Computed values

wurtzite zinc telluride (P6₃mc, No. 186), -2.4% biaxial strain in the (10-10) plane by rev-vdW-DF2 → ΔE vs. the undeformed cell 9.088 meV/atom, direction-averaged in-plane stress σip (positive for tension) -2.171 GPa
Nb8AsP7 (Cmm2), -0.8% biaxial strain in the (010) plane by HSE12s → ΔE vs. the undeformed cell 2.232 meV/atom, direction-averaged in-plane stress σip (positive for tension) -2.856 GPa
tetragonal Cu₂InGaTe₄ (I-42m, No. 121), +1.5% biaxial strain in the (001) plane by DFT (LDA) → ΔE vs. the undeformed cell 2.379 meV/atom, direction-averaged in-plane stress σip (positive for tension) 0.893 GPa
RbLiZnS2 (C2/c), +4.5% biaxial strain in the (100) plane, other dimensions held by DFT-PBEsol → ΔE vs. the undeformed cell 21.86 meV/atom, direction-averaged in-plane stress σip (positive for tension) 3.247 GPa
monoclinic Ba₂CuAgCd₂S₅ (Cm, No. 8), +2.25% biaxial strain in the (001) plane by DFT-PBEsol → ΔE vs. the undeformed cell 6.794 meV/atom, direction-averaged in-plane stress σip (positive for tension) 2.080 GPa
orthorhombic MgCdSeS (Pmm2, No. 25), -2.25% biaxial strain in the (001) plane by rVV10 → ΔE vs. the undeformed cell 8.802 meV/atom, direction-averaged in-plane stress σip (positive for tension) -3.040 GPa
hexagonal Al₅C₃N (P6₃mc, No. 186), +1% uniaxial strain along [11-20] by vdW-DF3-opt2 → ΔE vs. the undeformed cell 0.971 meV/atom, uniaxial stress (tension positive) 2.774 GPa
In3Al2Sb2As3 (R3m), -2% uniaxial strain along [1-100] by r²SCAN+D3(BJ)-ATM → ΔE vs. the undeformed cell 2.738 meV/atom, uniaxial stress (tension positive) -1.538 GPa
InAlN2 (P3m1), +1% biaxial strain in the (11-20) plane by DFT-r2SCAN → ΔE vs. the undeformed cell 2.595 meV/atom, direction-averaged in-plane stress σip (positive for tension) 3.325 GPa
rhombohedral HgZn₄STe₄ (R3m, No. 160), +1% uniaxial strain along [1-100] by r²SCAN+D3(BJ) → ΔE vs. the undeformed cell 0.496 meV/atom, uniaxial stress (tension positive) 0.577 GPa
monoclinic BaCa₃Zn₄Ge₄ (C2/m, No. 12), -1.6% uniaxial strain along [001] by PET-OMAD-S (machine-learned potential) → ΔE vs. the undeformed cell 2.224 meV/atom, uniaxial stress (tension positive) -1.873 GPa
rhombohedral GaBP₂ (R3m, No. 160), +3% biaxial strain in the (0001) plane by PET-OMAD-S+D3(BJ) (machine-learned potential) → ΔE vs. the undeformed cell 19.02 meV/atom, direction-averaged in-plane stress σip (positive for tension) 6.287 GPa
tetragonal Ca₂SSe (P4/mmm, No. 123), -1.5% biaxial strain in the (001) plane by DFT-r2SCAN → ΔE vs. the undeformed cell 5.372 meV/atom, direction-averaged in-plane stress σip (positive for tension) -2.313 GPa
4H-silicon carbide (P6₃mc, No. 186), -3.6% biaxial strain in the (0001) plane, other dimensions held by PET-OMat-S (machine-learned potential) → ΔE vs. the undeformed cell 54.28 meV/atom, direction-averaged in-plane stress σip (positive for tension) -24.74 GPa
tetragonal CsKRb₂Li₄Te₄ (I4mm, No. 107), +0.75% biaxial strain in the (001) plane by DFT-r2SCAN → ΔE vs. the undeformed cell 0.383 meV/atom, direction-averaged in-plane stress σip (positive for tension) 0.248 GPa
triclinic Ba₃As₂P₄N₈O₆ (P-1, No. 2), -1.2% uniaxial strain along [001] by r²SCAN+SOC → ΔE vs. the undeformed cell 1.008 meV/atom, uniaxial stress (tension positive) -1.951 GPa